Computed values

A 2D slab of SnGeSSe (-1% uniaxial strain along the shortest lattice vector) was studied in WC, where its electron effective mass m* equals 0.17 mₑ.
Within SCAN, Sr2ZrPbO6 (space group Pmm2) is found to have an electron effective mass m* of 0.30 mₑ.
K2ZnO2 (space group Immm) was studied in GGA-PBEsol, where its electron effective mass m* equals 0.40 mₑ.
Pb3ZrHf2O9 (space group P4/mmm) was studied in DFT-LDA (remark: doubtful), where its electron effective mass m* equals 0.26 mₑ.
GeSiO4 (space group P312) was studied in r2SCAN meta-GGA, where its electron effective mass m* equals 0.58 mₑ.
GeTiO4 (space group P63) was studied in SCAN (remark: doubtful), where its electron effective mass m* equals 3.62 mₑ.
Within GGA-PBEsol, MgCd3S4 (space group R3m) (+2.4% [0001] uniaxial strain, lateral dimensions fixed) is found to have an electron effective mass m* of 0.15 mₑ.
WMo3S2Se6 (space group Cm) (-3% equibiaxial strain in (100)) was studied in GFN1-xTB (tight binding) (remark: doubtful: it relaxed to a cell whose proportions differ from the given one's by over 8%), where its electron effective mass m* equals 0.73 mₑ.
Within GGA-PBE, PbAl2TiO6 (space group P4/mmm) (under 5 GPa) (remark: doubtful) is found to have an electron effective mass m* of 1.16 mₑ.
Sc4InGaN6 (space group C2/m) was studied in DFT-LDA, where its electron effective mass m* equals 0.47 mₑ.
CaCl2 (space group P42/mnm) (under 3 GPa) was studied in WC, where its electron effective mass m* equals 0.85 mₑ.
HfSnSSe3 (space group P3m1) (+1% equibiaxial strain in (0001)) was studied in r²SCAN+D3(BJ), where its electron effective mass m* equals 0.42 mₑ.